Crystal, Space group, Case, Method, Remark, Result, experimental value
hexagonal tungsten carbide, -, "Nb replacing W, 1 of 18 replaced", optPBE-vdW, -, N(E) within ~0.4 eV of EF 0.208 states/eV per atom, -
Ba2O7Ta2, C2/m, "neutral Ta vacancy defect, simulation box of 33 atoms", vdW-DF, doubtful, calculated max. energy gap near EF 1.865 eV, -
Al3As4Ga2Sb, Imm2, -, r2SCAN-L, -, hole conductivity effective mass (directional harmonic mean) 0.202 m0, -
Co3Fe, P-3m1, -, optB88-vdW, -, N(E) within ~0.4 eV of EF 1.262 states/eV per atom; spin polarization around the Fermi energy -11.69 %; maximum spin magnetic moment on a single atom 1.521 μB, -
CuSrZn3, Cmcm, -, r2SCAN+D3(BJ), -, N(E) within ~0.2 eV of EF 0.539 states/eV per atom, -
MgSe, Pmmn, -, r2SCAN0, -, calculated max. energy gap near EF 4.606 eV; calculated electronic gap between occupied and empty levels 4.606 eV, "MgSe (zincblende, F-43m): band gap 4.0 eV"
Nb3Mo9S6As2Se16, P321, middle pair, r2SCAN+D3(BJ), -, minimum As–As separation 4.721 angstrom, -
AuZr8, I4/mmm, "(001) face, 6.3 Å thin film", r2SCAN meta-GGA, -, workfunction 3.71 eV, -
CdTe4Zn3, R3m, "(11-20) face, 6.5 Å thin film", DFT (PBEsol), -, ionization energy 5.23 eV, -
AgAuTe, C2/m, -, r2SCAN meta-GGA, doubtful: it relaxed to a cell whose proportions differ from the given one's by over 8%, formation enthalpy -0.10 eV per atom, -
Y3Sc3RuBi2, P31m, "Cd substituting for Bi, 1 in 6", DFT (PBEsol), "doubtful: the average over energy may be far from the value at the Fermi level itself, and can even change the other way", N(E) within ~0.4 eV of EF 0.992 states/eV per atom, -
MgPb2SSe2, Imm2, "In substituting for Pb (site 2 of 2), 25% In", r2SCAN meta-GGA, -, lattice constant a 4.056 angstrom; unit-cell parameter b 5.917 angstrom; unit cell dimension c 12.50 angstrom; ⟨d⟩ from the doped site to its 6 NNs 2.947 angstrom; ΔV/V (per-atom volumes) -2.398 %, -